* pristine TiN(100), reaction MoCl5 → MoCl4* + Cl* at a full inhibitor layer of acetylacetone (enol) (bound by Hacac → C5H7O2* + ½ H2; 3.4 per nm²), in-plane cell area 1.78 nm²: r2SCAN+rVV10 Bader charge of the reacting Ti atom at the transition state 1.95 e, Bader charge of the reacting Mo atom at the transition state 1.69 e, Bader charge of the reacting Cl atom at the transition state -0.70 e